Computed values

According to MACE-MPA-0 (machine-learned potential), Ti8N3O2(1 1 0) surface [C2/m] (10.1 Å film) has a surface energy of 1.86 J/m2.